According to r2SCAN+rVV10, fcc Al(100) with a TiSi2(010) (Cmcm) overlayer, lattice match 2 has a W_sep of 2.62 J/m^2, a shortest distance across the interface of 2.59 angstrom and a contact potential difference Φ(TiSi2) − Φ(Al) of -0.606 eV.

According to r2SCAN+rVV10 with HSE06 band edges, a hexagonal CdSe(11-20)/monoclinic LaVO4(001) heterostructure has a hole barrier from CdSe into LaVO4 of 2.77 eV and an electron barrier from LaVO4 into CdSe of -0.894 eV.